CdCl2-type NiCl2 (ion: Li, by: interstitial) was studied in the learned potential PET-OMat (on structures that it relaxed and DFT didn't), where its migration barrier for interstitial Li, by a learned potential equals 0.24 eV.